Calculations on Ca3Mg2Ag [Cmmm] with r²SCAN yield a reflectance (λ = 450 nm) of 56 %, a reflectance (λ = 550 nm) of 54 %, a reflectance (λ = 633 nm) of 64 % and a reflectance (λ = 650 nm) of 65 %.

With r²SCAN, we obtain for Nb2Se3 [P21/m] a reflectance (λ = 450 nm) of 38 %, a reflectance (λ = 550 nm) of 38 %, a reflectance (λ = 633 nm) of 39 % and a reflectance (λ = 650 nm) of 39 %.